We ran r2SCAN+rVV10 on La₂PoI₂ (R-3m, rhombohedral) and found that its largest plasma energy ħω_p along any direction is 3.42 eV, its rms Fermi velocity is 4.52 10⁵ m/s, its resistivity × mean free path (ρλ) is 31.6 10⁻¹⁶ Ω m², its best-axis resistivity scaling figure of merit ρ0 × λ is 21.3 10⁻¹⁶ Ω m² and its current spin polarisation (positive for majority spin) is 0.0 %.